First-principles data

| Compound | Symmetry | Case | Theory | Substitution energy E<sub>sub</sub> [eV] |
|---|---|---|---|---|
| Sr8Sb5Te | I-4 | Ba substituting for Sr (site 1 of 2), 1 in 16 | r2SCAN | 0.00 |